Calculations on the surface reaction RuO(C6H6)_ads → RuO_ads + C6H6_ads over Ru(10-15) with optB88-vdW//rev-vdW-DF2 (remark: the same calculation in rev-vdW-DF2 missed its lab check; a bond is so stretched that an adsorbate may be little more than its pieces) yield an activation barrier from the adsorbed reactant of 0.20 eV.

Calculations on CO2* → CO* + O* on Mo(110) precovered with 6.2 O/nm² (A = 1.12 nm²) with optB88-vdW//rev-vdW-DF2 (remark: the same calculation in rev-vdW-DF2 missed its lab check on clean surfaces' barriers; the layer rearranges into a higher form than its reference, and a lower one may exist) yield an activation barrier from the adsorbed reactant of 0.29 eV, a reverse activation barrier from the separately adsorbed products of 1.84 eV and an energy of the transition state less that on the clean surface, both relative to the gas of 0.70 eV.

With LDA, we obtain for charge-compensated Gd-doped tetragonal ZrO2 (P42/nmc) with Gd on 6.25% of cation sites and vacancies on 1.56% of O sites (lattice-matched to the polar phase's (111) plane under -1% biaxial strain, own minimum-energy orientation, cation disorder from a single Zr30Gd2O63 SQS) (remark: the same calculation in r2SCAN+rVV10 missed its lab check) an energy relative to the polar Pca21 film of -24.6 meV per formula unit.

Calculations on NH3 on an unsupported h-BN monolayer (adsorbed as the whole molecule, 0.74 per square nanometre) with r2SCAN+rVV10 yield a shortest nonbonded distance from adsorbate N to surface B of 3.12 Å and a largest change in N-H bond length on adsorption of 0.001 Å.

With PBEsol on r2SCAN+rVV10 geometries, we obtain for a free-standing (100) film of 5 cation layers cut from body-centred tetragonal (P42/mnm) AlN (indices defined for lattice constants 5.3, 5.3, 3.1 Å, nothing adsorbed) (remark: not checked against measurements) a surface energy (mean of both faces) of 1.69 J/m2, an energy relative to the bulk wurtzite (P63mc) phase of 422.2 meV per cation, an energy of the crystal that it was cut from relative to the bulk wurtzite (P63mc) phase of 76.8 meV per cation and a magnitude of the difference between its faces' vacuum levels of 0.00 eV.

With HSE06 on r2SCAN geometries, we obtain for a Zn atom (bonded to 4 O at 1.91 to 2.07 Å) in amorphous In-Ga-Zn-O (In:Ga:Zn = 3:1:1) (undefected host, quenched structure no. 1) (remark: such values missed their lab check; a learned potential made the glass; the sign means little, as η is near 1) a quadrupole coupling C_Q of ⁶⁷Zn of -25.8 MHz.

Calculations on Ti-site Fe in anatase titania in I41/amd (charge +2, spin 2, about Cs symmetry, nucleus: Ti with 6 O at 1.89 to 2.03 Å, 3.02 Å from the atom with the most spin) with PBEsol on HSE06 geometries (remark: a lower, rearranged state exists) yield a net spin on the atom (in its Voronoi cell) of 0.010 electrons.

Calculations on WRh3 in P63/mmc (r2SCAN-relaxed structure) with LAK yield a product ρλ of resistivity and mean free path (constant mean free path, along a) of 12.2 ×10⁻¹⁶ Ω m², a product ρλ of resistivity and mean free path (constant mean free path, along c) of 8.31 ×10⁻¹⁶ Ω m² and a product ρλ of resistivity and mean free path (constant mean free path, from the conductivity's mean over directions) of 10.5 ×10⁻¹⁶ Ω m².